DFT results

Pr2O2Te (space group I4/mmm), (001) surface / r2SCAN meta-GGA (remark: 4f levels left out) / VBM depth below vacuum: 6.2 eV
SnAl$_2$O$_4$ (space group Ama2), interstitial F (F$_{\mathrm{i}}$) / the study of a defect (r²SCAN, against HSE06's band edges) / defect formation energy for a midgap Fermi level, minimized over the allowed atomic chemical potentials: 0.74 eV / ΔE$_f$ of the interstitial (E$_F$ at mid-gap, μ of the pure element): -3.06 eV
K2Na5 (space group R-3m), (0001) surface, slab: large / r2SCAN meta-GGA / meta-GGA (r2SCAN) adsorption energy for *H: -0.14 eV
CuCoZr$_2$Ge$_2$ (space group P3m1), (0001) face / the study of adsorption in HSE06+D4 (starting from r²SCAN's structures) / energy of adsorption of hydrogen from D4-corrected HSE06: -1.16 eV / energy of adsorption of nitrogen from D4-corrected HSE06: -4.14 eV / E$_{ads}$(H) − E$_{ads}$(N) (HSE06+D4): 2.98 eV
Sc2ZnGe2 (space group P4/mbm) / r2SCAN meta-GGA / formation enthalpy: -0.7 eV atom⁻¹
SnHgLi$_2$Se$_4$ (space group Pc), (010) face / r²SCAN+rVV10 / VBM depth below vacuum: 6.1 eV
InAsSe (space group Pbam) / r²SCAN+rVV10 / crystallographic density D$_x$: 5.51 g/cm^3 / formation energy ΔE$_{cp}$ relative to the most competing phases: 21 meV per atom / cohesive energy (E$_{coh}$): 3.24 eV atom⁻¹
Ti$_3$ON (space group C2/m), (001) face / r2SCAN meta-GGA / surface formation energy: 2.0 J/m2
Rb2Pb2Se3 (space group I213), neutral Se vacancy, Se-rich / r²SCAN+rVV10 / defect formation energy: 2.6 eV
V$_8$Sc$_7$MnO$_{32}$ (space group P1) / r2SCAN meta-GGA (remark: the magnetic order is undecided) / highest magnetic moment on any atom: 3.30 μ_B / μ_0M_s: 0.09 T / E(lowest non-FM order) − E(FM): 0.0 meV per magnetic atom
Cu$_9$Mg$_2$Y (space group P6$_3$/mmc) / r2SCAN meta-GGA / total magnetic moment per atom: 0.0 μB/atom
Al$_7$GaN$_8$ (space group Cm), Cd dopant on a Ga site (Cd$_{\mathrm{Ga}}$) / the study of a defect (r²SCAN, along one configuration coordinate) / defect emission linewidth (FWHM) at T = 300 K: 0.48 eV / Huang–Rhys parameter S of the defect center: 6.2